First-principles data

When adsorbed SiH3 on the (110) surface of molybdenum (cell cross-section 1.12 nm^2) is calculated with r²SCAN+rVV10//rev-vdW-DF2, the average formation energy per adsorbate at a coverage of 0.9 nm⁻², relative to gas-phase SiH4 and H2 is -2.36 eV, the average formation energy per adsorbate at a coverage of 1.8 nm⁻², relative to gas-phase SiH4 and H2 is -2.48 eV and the average formation energy per adsorbate at a coverage of 2.7 nm⁻², relative to gas-phase SiH4 and H2 is -2.43 eV.
We ran r²SCAN-D4/SMD//B3LYP-D4 on the aqueous oxidation of the Ge-Ge bond of GeH(SiH3)2-GeH3 (a cluster model of SiGe) by HO2⁻ (3 further explicit waters, etchant at 1 mol/L, an alternative to the lowest path found, one-step oxidation) (remark: this method missed its lab check; ωB97M-V's barriers for Ge and SiGe are far above those from measured etch rates) and found that its overall free-energy barrier ΔG‡ (25 °C, largest climb from the reactants or any earlier minimum) is 78.7 kJ mol⁻¹.
When the aqueous cleavage of the Si-O bond of Si(CH2NH2)(OH)2-OSiH3 (a cluster model of a low-k film or a silane's monolayer) by OH⁻ (extra explicit waters: 3, etchant: 1 M, mechanism: associative) is calculated with r²SCAN-D4/SMD//B3LYP-D4 (remark: this method missed its lab check), the G(reactant complex) − G(separated reactants) at 25 °C is -39.8 kJ mol⁻¹, the G(TS1) − G(separated reactants) for Si–O bond formation with H transfer at 25 °C is 21.1 kJ mol⁻¹, the G_rel of the intermediate (adduct, 25 °C, separated reactants as reference) is -9.1 kJ mol⁻¹, the ΔG of TS2 vs. separated reactants (Si–O cleavage, 25 °C) is 7.7 kJ mol⁻¹ and the Gibbs free energy of the product complex relative to the separated reactants at 25 °C is -39.6 kJ mol⁻¹.
We ran LAK on r²SCAN geometries on GaAs (F-43m) with Si on 3.12% of the Ga sites (6.9×10²⁰ cm⁻³) (periodic array of neutral dopants, at the undoped r2SCAN lattice, no spin-orbit coupling) (remark: not checked against measurements; the sampled k-points may miss some valleys) and found that its height of the Fermi level above the conduction band bottom in the undoped crystal with the same free-electron density and a uniform neutralising background is 0.592 eV.
We ran RPBE//rev-vdW-DF2 on the reaction EtCpH* → (EtCp)* + H* on Al-terminated RuAl(100) (EtCpH: 1-ethylcyclopentadiene) (remark: not checked against measurements) and found that its reaction energy at infinite separation of the adsorbed species is -0.20 eV.
When the point defect Fe_i in Si-I (charge +1, spin 3/2, about C3v symmetry, nucleus: Fe with 10 Si at 2.42 to 2.80 Å, part of the defect and with the most spin) is calculated with PBEsol on HSE06 geometries, the spin-up minus spin-down electron count in the atom's Voronoi cell is 2.058 electrons.
We ran r²SCAN + T-matrix and Boltzmann transport on the point defect Si_Al in alpha-Al2O3 (charge state -1, free-carrier scattering neglected, defect concentration 1 × 10²⁰ cm⁻³) (remark: this method missed its lab check on dopants that give free carriers; the defect's scattering is probably a little low) and found that its defect contribution to the mean phonon scattering rate at 2 THz is 1.4 ns⁻¹, its defect contribution to the mean phonon scattering rate at 3 THz is 8.8 ns⁻¹, its defect contribution to the mean phonon scattering rate at 4 THz is 46 ns⁻¹, its defect contribution to the mean phonon scattering rate at 6 THz is 240 ns⁻¹, its defect contribution to the mean phonon scattering rate at 8 THz is 190 ns⁻¹ and its defect contribution to the mean phonon scattering rate at 12 THz is 190 ns⁻¹.
We ran ωB97X-D3(BJ) on gaseous CoF(CO)3⁻ (doublet, anion of: tricarbonylfluorocobalt) and found that its Co partial atomic charge (Hirshfeld) is -0.06 e, its F partial atomic charge (Hirshfeld) is -0.46 e, its lowest Hirshfeld charge on any carbonyl ligand is -0.17 e, its most positive Hirshfeld charge on a single CO ligand is -0.13 e, its Hirshfeld spin population ρ_spin(Co) is 1.13 and its Hirshfeld spin population ρ_spin(F) is 0.06.